Calculated properties

crystal	symmetry	functional	result	experimental value
Ti₁₁IrO₂₄	C2	r2SCAN+U	crystallographic density Dx 4.41 g/cm^3	-
FeGaCrO₄	P4₁22	r2SCAN+U	crystallographic density Dx 5.50 g/cm^3; energy relative to the most stable decomposition products 3 meV/atom	-
Ba2Ni2GeP	C2/m	r²SCAN	crystallographic density Dx 5.77 g/cm^3; energy of cohesion 4.21 eV per atom; density of states at the Fermi level 0.605 per eV per atom	-
Pt₂NiGa	I4/mmm	r²SCAN	crystallographic density Dx 15.60 g/cm^3; energy relative to the most stable decomposition products 15 meV/atom; energy of cohesion 5.17 eV per atom; density of states at the Fermi level 0.49 per eV per atom	-
TaNbN₂	P6₃mc	r²SCAN	crystallographic density Dx 11.69 g/cm^3; energy relative to the most stable decomposition products 33 meV/atom; energy of cohesion 7.31 eV per atom; density of states at the Fermi level 0.11 per eV per atom	-
NH₄Mo₇S₁₄·3NH₃	P3	r2SCAN+rVV10	crystallographic density Dx 3.40 g/cm^3; energy relative to the most stable decomposition products 8 meV/atom; energy of cohesion 4.24 eV per atom; density of states at the Fermi level 0.15 per eV per atom	-
Ni₂₂Ge₇S₄	Cm	r2SCAN+rVV10	crystallographic density Dx 7.74 g/cm^3; energy relative to the most stable decomposition products 45 meV/atom; energy of cohesion 4.79 eV per atom; density of states at the Fermi level 0.43 per eV per atom	-
Al8VMo3N16H8	P63/mmc	r²SCAN	crystallographic density Dx 3.84 g/cm^3; energy relative to the most stable decomposition products 93 meV/atom; energy of cohesion 4.99 eV per atom; density of states at the Fermi level 0.05 per eV per atom	-
InGa₃Se₅	C2	r2SCAN+rVV10	crystallographic density Dx 5.06 g/cm^3; energy relative to the most stable decomposition products 63 meV/atom; energy of cohesion 3.43 eV per atom	-
ReN2H	P3m1	r2SCAN+rVV10	crystallographic density Dx 10.09 g/cm^3; energy relative to the most stable decomposition products -87 meV/atom; energy of cohesion 5.25 eV per atom	-
Ca₂RhCu₃	R3̄m	r²SCAN	crystallographic density Dx 6.15 g/cm^3; energy relative to the most stable decomposition products -23 meV/atom; energy of cohesion 3.81 eV per atom; density of states at the Fermi level 0.32 per eV per atom	-
AgGaSi₃H₂Br₃	C2/m	r²SCAN	crystallographic density Dx 3.78 g/cm^3; energy relative to the most stable decomposition products 50 meV/atom; energy of cohesion 3.17 eV per atom	-
K₂Ca(HF₂)₄	P4/nnc	r²SCAN	crystallographic density Dx 2.46 g/cm^3; energy relative to the most stable decomposition products 13 meV/atom; energy of cohesion 3.94 eV per atom	-
MnCr₇N₁₆	P6̄m2	r²SCAN	crystallographic density Dx 5.68 g/cm^3	-
La₂Ru₂Al₂B	I4/mmm	GGA-PBEsol	crystallographic density Dx 6.54 g/cm^3; energy relative to the most stable decomposition products 30 meV/atom; density of states at the Fermi level 0.85 per eV per atom	-
GdHf₆TaO₁₆	P1	r²SCAN	crystallographic density Dx 9.77 g/cm^3; energy relative to the most stable decomposition products 41 meV/atom; energy of cohesion 7.67 eV per atom	-
Fe₁₀Pd₁₇Al₃	Cmmm	r²SCAN	crystallographic density Dx 9.68 g/cm^3; energy relative to the most stable decomposition products 29 meV/atom; energy of cohesion 4.55 eV per atom; density of states at the Fermi level 0.51 per eV per atom	-
In₄GeS₃	I4/mmm	r²SCAN	crystallographic density Dx 5.89 g/cm^3; energy relative to the most stable decomposition products 102 meV/atom; energy of cohesion 3.23 eV per atom; density of states at the Fermi level 0.24 per eV per atom	-
TiNb₁₀VB₂₄	P6̄m2	r²SCAN	crystallographic density Dx 6.54 g/cm^3; energy relative to the most stable decomposition products 8 meV/atom; energy of cohesion 6.96 eV per atom; density of states at the Fermi level 0.31 per eV per atom	-
Ca2Fe9Al8	R-3m	r²SCAN	crystallographic density Dx 4.70 g/cm^3; energy relative to the most stable decomposition products 70 meV/atom; energy of cohesion 4.14 eV per atom; density of states at the Fermi level 0.57 per eV per atom	-
cubic SrTaO₃	-	r²SCAN	crystallographic density Dx 8.02 g/cm^3; energy relative to the most stable decomposition products 74 meV/atom; energy of cohesion 6.78 eV per atom; density of states at the Fermi level 0.22 per eV per atom	-
K₇Sc₂In₇O₁₆	R3m	r²SCAN	crystallographic density Dx 5.07 g/cm^3; energy relative to the most stable decomposition products 62 meV/atom; energy of cohesion 4.41 eV per atom	-
Fe₂NiSb₂	C2/m	r²SCAN	crystallographic density Dx 8.15 g/cm^3; energy relative to the most stable decomposition products 164 meV/atom; energy of cohesion 3.77 eV per atom; density of states at the Fermi level 0.53 per eV per atom	-
Fe₃Co₄Zn	Im3̄m	r²SCAN	crystallographic density Dx 8.52 g/cm^3; energy relative to the most stable decomposition products 54 meV/atom; energy of cohesion 4.42 eV per atom; density of states at the Fermi level 0.87 per eV per atom	-
Hf3Os2AuHg	Cmmm	r²SCAN	crystallographic density Dx 17.01 g/cm^3; energy relative to the most stable decomposition products 93 meV/atom; energy of cohesion 6.13 eV per atom; density of states at the Fermi level 0.36 per eV per atom	-
Zr₈O₁₅H₂	Pmm2	r²SCAN	crystallographic density Dx 5.94 g/cm^3; energy relative to the most stable decomposition products 66 meV/atom; energy of cohesion 7.05 eV per atom	-
Hf2ZnSbAs2	P-4m2	LDA	crystallographic density Dx 10.29 g/cm^3; energy relative to the most stable decomposition products 86 meV/atom; density of states at the Fermi level 0.41 per eV per atom	-
IrBe2Al	Fm-3m	r²SCAN	crystallographic density Dx 8.99 g/cm^3; energy relative to the most stable decomposition products 306 meV/atom; energy of cohesion 5.01 eV per atom; density of states at the Fermi level 0.33 per eV per atom	-
Ni31MnO32	Immm	r2SCAN+U	crystallographic density Dx 6.73 g/cm^3; energy relative to the most stable decomposition products 2 meV/atom	-
Mo3HSF23	P42mc	optB86b-vdW	crystallographic density Dx 2.65 g/cm^3; energy relative to the most stable decomposition products 65 meV/atom	-
Hf₅Ti₂N₈	C2/m	r²SCAN	crystallographic density Dx 10.54 g/cm^3; energy relative to the most stable decomposition products 11 meV/atom; energy of cohesion 7.20 eV per atom; density of states at the Fermi level 0.24 per eV per atom	-
cubic Y₂O₃	Ia3̄	r²SCAN	crystallographic density Dx 5.02 g/cm^3; energy relative to the most stable decomposition products -550 meV/atom; energy of cohesion 7.22 eV per atom	density = 5.01 g/cm³ (298 K), cohesive energy = 7.257 eV per atom (heats of formation)